DFT results

When the reaction P=O + HCl → P(Cl)-OH of one molecule with one P=O bond in PSG with a cation fraction P/(P + Si) of 1/9 (model Si32P4O74) (at one 1.45 Å bond picked as typical, with the attacked P bonded to O at 1.45, O at 1.55, O at 1.55 and O at 1.59 Å, and the double bond's O to 1 P) is calculated with rev-vdW-DF2 on r2SCAN+rVV10 geometries (remark: the same calculation in r2SCAN+rVV10 missed its lab check on reaction energies; the glass is a bond-switching model), the reaction energy (from the free gas and the empty glass, negative if favourable) is 0.99 eV.

We ran DFT-HSE06 on a calcium dopant on a gallium site paired with a lithium dopant on a gallium site in monoclinic Ga2O3 (charge -2, spin 1/2, on the Ga site with 4 O at a mean 1.84 Å and the Ga site with 6 O at a mean 2.00 Å, about C1 symmetry, nucleus: Ca with 6 O at 2.15 to 2.36 Å, part of the defect, 2.28 Å from the atom with the most spin) (remark: the isotropic part lacks core polarization) and found that its isotropic ⁴³Ca hyperfine coupling a is 3.76 MHz and its axial ⁴³Ca hyperfine coupling b (A∥ = a + 2b) is 0.14 MHz.